Calculated properties

Compound, System, Method, Remark, Result
co-substituted antipolar Pbca-ZrO2 with Gd at a cation fraction of 12.5% and F at an anion fraction of 6.25%, "unstressed, disorder represented by a single Zr28Gd4O60F4 quasirandom cell", r2SCAN+rVV10, -, CN_eff(Gd) 6.9; average first-shell bond length of Gd 2.302 Å; CN_eff(Zr) 6.7; average first-shell bond length of Zr 2.149 Å; CN_eff(O) 3.4; average first-shell bond length of O 2.156 Å
cubic boron arsenide, "complex of C at the As position and a vacancy on the B sublattice, charge -1, C3v symmetry, local vibrational mode: the 5th highest of 5, 2-fold degenerate, in a phonon gap", r²SCAN, "its lab check passed, but had no case like this; the ground state's spin is unsure; another spin is lower in r2SCAN", ω_harm 408 1/cm; harmonic wavenumber ν̃ with the defect's carbon-12 atom replaced by carbon-13 403 1/cm